Simulation summary

Calculations on AgCuLa2Cd2P4 in Cm, #8 (constrained to the Mg2La2CuAgP4 lattice) with MACE-MPA-0 (machine-learned potential) (remark: without LO-TO splitting) yield a top optical phonon of 309 cm⁻¹.
Calculations on Sn3Ge2SiN8 in R3m, #160 (under 3 GPa) with HSE12 yield a calculated band gap of 2.45 eV.
With r²SCAN, we obtain for ZrRhNiZn in F-43m a calculated band gap of 0.00 eV.
Calculations on Rb2SiGeH6 in Pm, #6 with N12 yield a longitudinal speed of sound in a polycrystal of 2.774 km/s, a transverse speed of sound in a polycrystal of 1.655 km/s and an elastic Debye temperature of 205.7 K.